First-principles data

Formula & Symmetry & Case & Theory & Result \\
\hline
LaNi$_4$Si & #65 & Hf dopant on a La site (HfLa), 1 out of 6 & BEEF-vdW & mean density of states in a window of roughly ±0.4 eV centred on E$_F$ 0.626 states/eV per atom \\
LaGa$_2$ & #191 & - & GGA-PBEsol & bulk modulus B$_0$ 74 GPa \\